compound & space group & case & method & remark & result \\
\hline
Au$_{2}$Cu$_{3}$In & #187 & on the lattice of Au2Ag3In & SOGGA & doubtful: a control may not isolate what it is meant to, or may not be quite as described & density of states within about 0.2 eV of the Fermi level 0.317 states/eV per atom \\
Al$_{3}$AsNP & #156 & +2% uniaxial strain along [1-100], other dimensions held & PET-OMAD-S (machine-learned potential) & - & energy relative to the unstrained cell 2.562 meV/atom; uniaxial stress, positive in tension 2.259 GPa \\
AgCu$_{3}$Ni & #8 & - & DFT (PBEsol) & - & density of states within about 0.4 eV of the Fermi level 0.525 states/eV per atom; shear modulus (Hill average) 50.55 GPa; Young's modulus (Hill average) 137.7 GPa; highest zone-centre vibration of the computed cell 234.6 cm⁻¹; energy of mixing from NiCu4 and NiAg4 in the I4/m structure 58.16 meV/atom; Poisson's ratio (Hill average) 0.362 \\
AlGa$_{2}$InP$_{4}$ & #38 & - & PET-OMAD-S (machine-learned potential) & - & formation energy -0.4 eV/atom \\
Hf$_{4}$N & #65 & - & HSE06 hybrid DFT & - & formation energy -0.8 eV/atom \\
Ir$_{2}$RuW & #139 & - & SOGGA & - & computed band gap 0.0 eV \\
Cu$_{2}$Mg$_{3}$NiY$_{6}$ & #65 & +0.5% biaxial strain in the (010) plane & DFT (PBEsol) & - & lowest optical phonon at the zone centre (negative if imaginary) 59.04 cm⁻¹ \\
Au$_{4}$In$_{2}$La$_{5}$Y & #107 & - & HSE06 hybrid DFT & - & computed band gap 0.0 eV \\
AlLa$_{2}$Si$_{2}$ & #71 & on the lattice of Y2AlSi2 & HSE06 hybrid DFT & - & computed band gap 0.0 eV \\
Ag$_{3}$F$_{7}$Sn & #8 & - & DFT (PBEsol) & doubtful & lattice constant b 7.610 Å \\
AlZn$_{2}$Zr & #123 & - & SOGGA & - & density of states within about 0.2 eV of the Fermi level 0.471 states/eV per atom; mean Fermi velocity 5.747 10⁵ m/s \\
BiCa$_{2}$Rb$_{2}$Sb & #99 & +3% uniaxial strain along [100] & DFT (PBEsol) & doubtful & static dielectric constant 13 \\
IrN$_{2}$SnSr$_{2}$ & #47 & - & DFT (PBEsol) & - & longitudinal speed of sound in a polycrystal 4.507 km/s; transverse speed of sound in a polycrystal 2.538 km/s; elastic Debye temperature 314.3 K \\
BaCaS$_{4}$Sr$_{2}$ & #10 & - & DFT (PBEsol) & - & hole mass (harmonic mean over directions) 0.574 m_e; shear modulus (Hill average) 32.58 GPa; Young's modulus (Hill average) 81.05 GPa; Poisson's ratio (Hill average) 0.244; longitudinal speed of sound in a polycrystal 5.093 km/s \\
AsCaClZn & #166 & - & PET-OMAD-S+D3(BJ) (machine-learned potential) & - & lowest optical phonon at the zone centre (negative if imaginary) 46.96 cm⁻¹ \\
AlBN2 & P-4m2 & +2% biaxial strain in the (001) plane & DFT (PBEsol) & - & energy relative to the unstrained cell 9.581 meV/atom; mean in-plane stress, positive in tension 9.491 GPa \\